{"compound": "La6Au5Ge", "space_group": "Immm", "method": "r2SCAN", "⟨V_Bader⟩(La) [Å^3]": 22.9, "⟨V_Bader⟩(Au) [Å^3]": 30.8, "⟨V_Bader⟩(Ge) [Å^3]": 30.7}
{"compound": "ZnMnGa4Se8", "space_group": "P-4", "method": "r2SCAN+rVV10", "⟨V_Bader⟩(Zn) [Å^3]": 14.8, "⟨V_Bader⟩(Mn) [Å^3]": 15.1, "⟨V_Bader⟩(Ga) [Å^3]": 14.5, "⟨V_Bader⟩(Se) [Å^3]": 31.3}
{"compound": "Cu2MnCr3S8", "space_group": "Pmna", "method": "r2SCAN", "⟨V_Bader⟩(Cu) [Å^3]": 13.4, "⟨V_Bader⟩(Mn) [Å^3]": 9.3, "⟨V_Bader⟩(Cr) [Å^3]": 9.5, "⟨V_Bader⟩(S) [Å^3]": 21.7}
{"compound": "GeP7", "space_group": "P21/c", "method": "r2SCAN", "⟨V_Bader⟩(Ge) [Å^3]": 25.0, "⟨V_Bader⟩(P) [Å^3]": 21.2}
{"compound": "CrFe4Pt", "space_group": "F-43m", "method": "r2SCAN", "⟨V_Bader⟩(Cr) [Å^3]": 11.4, "⟨V_Bader⟩(Fe) [Å^3]": 11.4, "⟨V_Bader⟩(Pt) [Å^3]": 20.4}
{"compound": "Cu2Mg(PO4)2", "space_group": "P1", "method": "r2SCAN+U", "⟨V_Bader⟩(Cu) [Å^3]": 10.5, "⟨V_Bader⟩(Mg) [Å^3]": 5.0, "⟨V_Bader⟩(P) [Å^3]": 2.7, "⟨V_Bader⟩(O) [Å^3]": 13.8}
{"compound": "PbYbCuSe3", "space_group": "Cmcm", "method": "r2SCAN", "⟨V_Bader⟩(Pb) [Å^3]": 25.0, "⟨V_Bader⟩(Yb) [Å^3]": 15.2, "⟨V_Bader⟩(Cu) [Å^3]": 14.0, "⟨V_Bader⟩(Se) [Å^3]": 30.2}
{"compound": "V5As3", "space_group": "I4/mcm", "method": "r2SCAN", "⟨V_Bader⟩(V) [Å^3]": 10.9, "⟨V_Bader⟩(As) [Å^3]": 18.9}